| Crystal | Symmetry | System | Theory | Remark | Result |
|---|---|---|---|---|---|
| subsurface N interstitial at the Al-terminated RuAl(100) surface | - | 1.4 N nm⁻², minimum-energy site for 2.15 Å ≤ depth ≤ 4.3 Å | rev-vdW-DF2 | - | frequency ν of the softest of the three localized N modes with the host held fixed 491 cm⁻¹; middle of three vibrational eigenfrequencies with only the N atom free to move 492 cm⁻¹; largest of the three nitrogen vibration frequencies in the rigid-lattice approximation 748 cm⁻¹ |
| amorphous MoO3 with 4.1 OH per nm² (a model of molybdenum's native oxide) | - | reaction O-H* + HfCl4 → O-HfCl3* + HCl at a full inhibitor layer of (dimethylamino)trimethylsilane (bound by SiMe3(NMe2) + H* → SiC3H9* + C2H7N; 2.7 per nm²), less one molecule per cell,, 1.46 nm² cell, gas at 10 Pa | transition-state theory on rev-vdW-DF2//r²SCAN+rVV10 | not checked against measurements; a surface atom is drawn up, over an unknown barrier; an unconfirmed saddle; one patch of a glass that a learned potential made; with estimated vibrations | Arrhenius activation energy referenced to the adsorbed state at 250 °C 0.58 eV; lg(k/s⁻¹) for the reaction starting from the adsorbed state, 250 °C 7.5; decadic logarithm of the reverse reaction rate constant, k in s⁻¹, at 250 °C 12.2; log10 of the reaction probability per surface collision at 250 °C -0.8 |
| 180° domain wall on the (11-20) plane in wurtzite GaN | - | armchair 180° wall, a-lattice strained biaxially by -4%, ⊥ P_s | GGA-PBEsol | not checked against measurements | domain wall energy 469.6 mJ/m²; DW migration barrier (whole wall, one step) 428.6 mJ/m²; polarization change from one side of the DW to the other 303.2 μC/cm2 |
| amorphous In-Ga-Zn oxide (In:Ga:Zn = 2:1:1) | - | O atom (bonded to 1 In and 2 Ga at 1.86 to 2.19 Å) (the higher in coupling of 2 such), defect-free, quenched sample 6 | LAK on r²SCAN geometries | such values missed their lab check; a learned potential made the glass | ¹⁷O C_Q 5.33 MHz |
| clean Si(001)-2×1 | - | band of the symmetric Si-Cl stretch of Cl bonded to Si (mixed with the Si-Si stretch of SiH bonded to two Cl and Si; one mode per cell) at the reacting site after the step SiH2Cl2(g) → SiHCl2* + H* (at the two atoms of one dimer (bare Si and bare Si)), 2.4 nm² cell | rev-vdW-DF2 | the product may have lower forms | harmonic frequency 515 cm⁻¹ |
| an isolated pair of neutral Ga and Tl atoms | - | lowest electronic state found, classical scattering by the repulsive part of the potential, by centre-of-mass energy | scalar-relativistic LDA | not checked against measurements | cross section for momentum transfer at an energy of 100 eV 4.79 Å²; cross section for momentum transfer at an energy of 300 eV 3.13 Å²; cross section for momentum transfer at an energy of 1000 eV 1.77 Å²; cross section for momentum transfer at an energy of 3000 eV 0.979 Å² |
| amorphous InGaZnO4 cooled from the melt at 3 K/ps | - | O atom (bonded to 3 In and 1 Zn; 3.21 Å from the defect) at interstitial H (charge -1; as a hydroxyl; nearest metals Ga at 2.4 Å, Zn at 2.5 Å, Zn at 2.6 Å, In at 2.7 Å and In at 2.8 Å) | r2SCAN meta-GGA | not checked against measurements; a learned potential made the glass; metals trap two of the electrons, and in HSE06 such forms are almost never as stable as charge +1; includes a lasting rearrangement of the glass; without the cell's charged background, about 0.2 eV higher per unit of positive charge; with the core hole its sign may differ | initial-state O 1s core-level binding energy shift relative to the O average in the defect-free film -0.26 eV; O 1s binding energy shift in the initial-state approximation, relative to the same atom without the defect -0.40 eV |
| HfFCl2 + Cl⁺ dissociation channel of isolated HfFCl3⁺ | - | - | ωB97M-V//ωB97X-D3(BJ) | not checked against measurements | E_diss at 0 K 6.75 eV |
| Na–Se pair (neutral atoms, isolated) | - | putative electronic ground state | scalar-relativistic r²SCAN | - | ΔE from the lowest to the next-lowest electronic configuration found at R = 0.25 Å 0.99 eV; ΔE from the lowest to the next-lowest electronic configuration found at R = 1.8 Å 0.59 eV; ΔE from the lowest to the next-lowest electronic configuration found at R = 2 Å 0.03 eV; ΔE from the lowest to the next-lowest electronic configuration found at R = 2.2 Å 0.30 eV |
| α-quartz SiO2 | P3221 | substitutional Ge impurity at the Si site adjacent to the F interstitial, charge -1, atom: F with 1 Ge at 1.84 Å, part of the defect | r2SCAN meta-GGA | - | F Bader charge q (ground state) -0.78 e |
| the reaction AlF2I* → AlF2* + I* on Al/Ir-terminated IrAl(110) | - | - | RPBE//rev-vdW-DF2 | a pose with a barely broken bond is lower; DFT didn't follow the whole path | activation energy from the adsorbed reactant 0.04 eV |
| HfO2-on-SiO2 dielectric stack on the (110) surface of silicon | - | O atom (bonded to 2 Si at 1.61 to 1.67 Å with an angle of 141°; 3.3 Å from the defect's centre; 0.6 Å into the amorphous SiO2 from the Si/SiO2 interface at the channel's lower face) at a Si dangling bond (backed by three Si, a centre of the Pb family) (charge -1; 0.6 Å into the Si from the Si/SiO2 interface at the channel's lower face) in a stack | HSE06 ΔSCF | atoms' shifts narrowly missed their lab check; one small model of the interface | O 1s BE shift vs. the mean BE inside defect-free a-SiO2 on the channel's top surface -1.30 eV |